DFT results

Q: What does PET-MAD-S 1.6 (machine-learned potential) give for A15 Nb3Ir?
A: The lowest zone-centre optic mode frequency (negative when imaginary) is 89.41 cm^-1.

Q: What does DFT (LDA) give for a sheet of MoS2 (+2.4% biaxial strain in its plane)?
A: The lowest zone-centre optic mode frequency (negative when imaginary) is 282.9 cm^-1.